First-principles data

r2SCAN+D3(BJ)-ATM run on monoclinic BaYBSe4 (space group P21/m, monoclinic), chlorine-on-selenium substitution (site 1 of 3), substitution level 1/16 (remark: doubtful) finished: calculated widest band gap in the vicinity of the Fermi level = 0.786 eV
r2SCAN0 run on cubic RbKNaSb (space group F-43m, cubic), neutral potassium monovacancy, 32-atom host supercell (remark: doubtful: the k-mesh, or the interpolation on it, may be too coarse) finished: calculated widest band gap in the vicinity of the Fermi level = 1.378 eV
vdW-DF2 run on hexagonal W2MoCrC4 (space group P-62m, hexagonal) (remark: doubtful: it includes the strain energy of another functional's geometry) finished: formation energy per atom = 0.14 eV/atom
r²SCAN run on IrCu3 (space group P63/mmc), (10-10) surface, 13.4 Å film finished: WF = 5.12 eV
SG4 run on BaPd2Ag4 (space group I4/mmm), (100) surface, 7.0 Å film finished: average DOS within approximately ±0.2 eV of the Fermi level = 0.255 states/eV per atom
MACE-MPA-0 (machine-learned potential) run on orthorhombic Ti2V4Pd3 (space group Fmm2, orthorhombic) finished: volume = 14.9 Å³/atom
HISS run on TaW3Mo4 (space group Immm), (100) surface, 7.9 Å film finished: average DOS within approximately ±0.2 eV of the Fermi level = 0.639 states/eV per atom
r2SCAN+SOC run on orthorhombic Sc7Te (space group Cmcm, orthorhombic) finished: average DOS within approximately ±0.4 eV of the Fermi level = 1.201 states/eV per atom
HSE run on triclinic Cd2ZnS2Se (space group P1, triclinic) finished: calculated widest band gap in the vicinity of the Fermi level = 1.892 eV, calculated gap between the highest occupied and lowest unoccupied levels = 1.892 eV
HSE run on monoclinic Ag3Al (space group C2/c, monoclinic), neutral silver monovacancy (next to 9 Ag and 3 Al), 32-site supercell, μ_Ag at the Ag-rich limit (remark: doubtful: it includes the strain energy of another functional's geometry) finished: formation energy = 0.65 eV
HSE run on Ruddlesden–Popper Sr4Cr3O10 (remark: not the ground state) finished: max. atomic spin moment ms = 1.812 μB
GGA-PBEsol run on Ti4MoIr3 (space group I4/mmm) finished: formation energy per atom = -0.79 eV/atom
HSE run on rhombohedral AgBr3(10-10) (space group R-3m, rhombohedral), film thickness 12.1 Å finished: ionization energy = 7.00 eV
HSE run on Zr6SiSb2 (space group P-62m) finished: calculated band gap = 0.00 eV
GGA-PBEsol run on MnIr3Al2 (space group P-3m1), (10-10) surface, 3.7 Å film finished: average DOS within approximately ±0.2 eV of the Fermi level = 0.997 states/eV per atom, spin polarisation near the Fermi level = 31.77 %, max. atomic spin moment ms = 3.226 μB
rev-vdW-DF2 run on monoclinic SnMoSe3Te (space group Pm, monoclinic), nanosheet, number of layers: 1 finished: formation energy per atom = -0.10 eV/atom
GGA-PBEsol run on orthorhombic CoNi3Cu2 (space group Pmn21, orthorhombic) finished: lowest optical phonon frequency at Γ (imaginary shown as negative) = 62.79 cm⁻¹
GGA-PBEsol run on orthorhombic Fe3Pt4Ni4 (space group Immm, orthorhombic) finished: net spin moment = 1.11 μB/atom
HSE run on orthorhombic Cs2PdSb2(010) (space group Cmcm, orthorhombic), film thickness 7.5 Å finished: calculated smallest direct gap = 1.703 eV
r²SCAN run on ZrTe3, neutral zirconium on the tellurium site (next to 4 Zr) in a sheet, 32-atom host supercell (remark: doubtful) finished: WF = 5.08 eV
SevenNet-l3i5 (machine-learned potential) run on monoclinic Sc8Ir2CuAu3In2 (space group Pm, monoclinic) finished: volume = 19.7 Å³/atom
GGA-PBEsol run on trigonal Ru3RhPt2(11-20) (space group P3m1, trigonal), film thickness 6.8 Å finished: average DOS within approximately ±0.2 eV of the Fermi level = 1.438 states/eV per atom
BLYP run on rhombohedral CaY2Al9 (space group R-3m, rhombohedral), hafnium-on-calcium substitution, substitution level 1/4 finished: average DOS within approximately ±0.4 eV of the Fermi level = 0.480 states/eV per atom
EAM (force field) run on Ta5WAu2 (space group P-4m2) finished: transverse elastic wave velocity in the polycrystal = 1.908 km s⁻¹, θD from the mean sound velocity = 241.8 K
PBEsol+SOC run on B2 USb(110), film thickness 15.6 Å finished: E_surf = 0.95 J/m2
HISS run on orthorhombic ZrNiGe(001) (space group Pnma, orthorhombic), film thickness 10.9 Å finished: calculated band gap = 0.00 eV
vdW-DF-cx run on triclinic SnSiTe3 (space group P-1, triclinic) finished: calculated gap between the highest occupied and lowest unoccupied levels = 0.050 eV
r²SCAN run on tetragonal Mg4Zr5(100) (space group I4/mmm, tetragonal), film thickness 14.1 Å finished: avg. NN distance rNN = 3.037 Å, distance between the top and bottom atomic planes of the slab = 12.47 Å, min. internuclear distance = 2.855 Å
PBEsol+DMFT run on Co4Pt5 (space group I4/mmm), Ga substituting for Pt (next to 8 Co and 4 Pt), 1 in 15 finished: maximum PM-phase persistent d-shell moment = 1.323 μB, maximum equal-time d-shell moment = 1.823 μB
GGA-PBEsol run on trigonal SnNi2S3 (space group P-3m1, trigonal) finished: crystal density = 5.614 g/cm^3, avg. NN distance rNN = 2.305 Å, lattice parameter a = 6.759 Å, lattice constant c = 4.968 Å, mean separation ⟨d⟩ between sulfur and its 3 closest neighbors = 2.247 Å
HSE run on tetragonal BaNi2Ga2(100) (space group I4/mmm, tetragonal), film thickness 8.3 Å (remark: doubtful: it includes the strain energy of another functional's geometry) finished: E_surf = 0.85 J/m2
r²SCAN run on tetragonal Ba2Bi(100) (space group I4/mmm, tetragonal), film thickness 10.4 Å finished: avg. NN distance rNN = 3.558 Å, distance between the top and bottom atomic planes of the slab = 9.766 Å, min. internuclear distance = 3.418 Å